orthorhombic BaMg2As2 (No. 70); r2SCAN+rVV10; volume 27.1 Å³ per atom